DFT results

Crystal	System	Method	Remark	Result
O vacancy with added N near the amorphous HfO2/amorphous SiO2 interface	distance from interface 1 into the amorphous HfO2: 2.7 Å	HISS	one site in one model; not checked against measurements	energy released on binding a free N atom, with the defect in charge state +1 both before and after 3.91 eV; energy released on binding a free N atom, with the defect in charge state 0 both before and after 6.33 eV; binding energy of N relative to a free N atom (positive if bound), Fermi level at the CBM of amorphous HfO2 9.77 eV
an O vacancy with added N near the interface of Si4O5N2 on Si(001)	0.3 Å into the amorphous Si4O5N2 from interface 1	HSE06	one site in one model; not checked against measurements	energy released on binding a free N atom, with the defect in charge state 0 both before and after 4.85 eV; dissociation energy to release a free N atom with the Fermi level at the VBM of Si (positive if bound) 4.86 eV; nitrogen binding energy referenced to the free atom for a Fermi level in the middle of the silicon band gap (positive when bound) 5.25 eV; Eb vs. free N atom (EF = EC of Si, positive if bound) 5.81 eV
O vacancy with added N near the amorphous Al2O3/amorphous InGaZnO4 interface	distance from interface 1 into the amorphous Al2O3: 1.2 Å	HISS	one site in one model; includes a wider rearrangement of the stack; a lower state of another sort isn't counted; a lower structure may be missing; the passivant doesn't stay bonded at the defect; an unsure charge correction; not checked against measurements	binding energy with respect to atomic N (positive = exothermic binding) at EF = EV of amorphous InGaZnO4 6.46 eV